First-principles data

HSE12s predicts that Al3NiY3Ge2 (10-10) (P-62m, no. 189) (17.9 Å thick) has a calculated electronic band gap of 0.00 eV.

r²SCAN predicts that AlZn2MgCa (100) (I-4m2, no. 119) (8.4 Å thick) has a calculated electronic band gap of 0.00 eV.